Computed values

PET-OMat-S (machine-learned potential) predicts that Cu₂CdSn (space group P6̄m2, no. 187) (+1.2% equibiaxial strain in (112̄0)) has a strain energy of 0.784 meV per atom and a mean in-plane stress (negative in compression) of 0.471 GPa.
MACE-MPA-0 (machine-learned potential) predicts that wurtzite-derived ZnSiN₂ (+1% uniaxial deformation along [100]) has a strain energy of 0.947 meV per atom and a σ (uniaxial, tension positive) of 2.869 GPa.
revPBE gives In3Na5O4 (space group Pmm2) (+1% uniaxial strain along [010]) a strain energy of 0.192 meV per atom and a σ (uniaxial, tension positive) of 0.341 GPa.
PBE predicts that Zn₃P₂ (space group Ia3̄, no. 206) (+2% equibiaxial strain in (001)) has a strain energy of 4.389 meV per atom and a mean in-plane stress (negative in compression) of 1.934 GPa.
rev-vdW-DF2 gives ordered GeS₀.₅Se₀.₅ (space group P2₁/m, no. 11) (-1.5% uniaxial deformation along [010]) a strain energy of 0.874 meV per atom and a σ (uniaxial, tension positive) of -0.911 GPa.
r2SCAN gives Na2CO3 (space group C2/m) (+3% biaxial strain in the (001) plane, other dimensions held) a strain energy of 9.166 meV per atom and a mean in-plane stress (negative in compression) of 4.018 GPa.
rigid-ion Morse (force field) gives Ti₃GeO₈ (space group Cmmm, no. 65) (+1.2% equibiaxial strain in (010)) a strain energy of 4.960 meV per atom and a mean in-plane stress (negative in compression) of 6.353 GPa.
optB86b-vdW gives CdCuO₂ (space group R3m, no. 160) (-0.5% uniaxial deformation along [0001]) (remark: doubtful) a strain energy of 0.166 meV per atom and a σ (uniaxial, tension positive) of -0.491 GPa.